First-principles data

Calculations on V_Sn^{0} (site 1 of 2) in GeSiCSn [Pm, No. 6] (32-atom cell) with DFT-r2SCAN yield a largest shift of a host atom of 2.233 Å.

Calculations on a (10-10) slab of Al3FeLa3Si2 [P-62m, No. 189] (18.3 Å film) with r²SCAN+rVV10 yield a surface energy of 1.22 J/m2.

Calculations on H_i^{0} in Rh2Y3 [R-3, No. 148] (30-atom cell, from the pure elements) with DFT-PBEsol yield a formation energy of -0.95 eV.

With DFT-HSE06, we obtain for a (110) slab of Sn2Pb3SeTe4 [I4/mmm, No. 139] (9.5 Å film) a surface energy of 0.21 J/m2.

With DFT-PBEsol, we obtain for Fe_Si^{0} in Fe3Si [P4/mmm, No. 123] (32-atom cell) a mean outward shift of the defect site's first shell of neighbours of 0.016 Å and a largest shift of a host atom of 0.039 Å.

With DFT-PBEsol, we obtain for In3PdRu2Sc3 [P-62m, No. 189] a lowest optical phonon at the zone centre (negative if imaginary) of 64.85 cm⁻¹.

With rVV10, we obtain for Bi_Se (next to 3 Zr) in TiZr2Se3Te3 [Cm, No. 8] (1 in 9) a substitution energy of 2.25 eV.

Calculations on the (110) surface of Y2PtIn [P4/mmm] (12.5 Å film) with optB88-vdW yield a work function of 3.02 eV.

With BEEF-vdW, we obtain for Ga4AlBAs4Sb2 [Cm] a volume of 24.1 Å³/atom.

With DFT-r2SCAN, we obtain for IrMnMoSi [F-43m, No. 216] (remark: doubtful) a volume of 13.5 Å³/atom.

With DFT-HSE06, we obtain for a (010) slab of SnPb4Se2Te3 [Imm2, No. 44] (12.6 Å film) a calculated band gap of 1.40 eV.

With DFT-PBEsol, we obtain for Ag2CuSn [Pmmn] a calculated band gap of 0.00 eV.

Calculations on S_Se^{0} in AgYSSe [Cmm2, No. 35] (32-atom cell, from the pure elements) with DFT-PBEsol yield a formation energy of -0.29 eV.

With mTASK, we obtain for Co_Re in ReSTe [I-4m2, No. 119] (1 in 8) (remark: doubtful: the moment doesn't fit the electron count, so bands are partly filled on this k-mesh) a calculated gap between filled and empty levels of 0.000 eV.

Calculations on a two-dimensional structure of GeSbTe [Pnna, No. 52] (2 layers) with HSE06+D3(BJ) yield a calculated smallest direct gap of 1.691 eV.

Calculations on a (100) slab of TiCuGe [I4/mmm, No. 139] (10.8 Å film) with DFT-PBEsol yield a work function of 4.43 eV.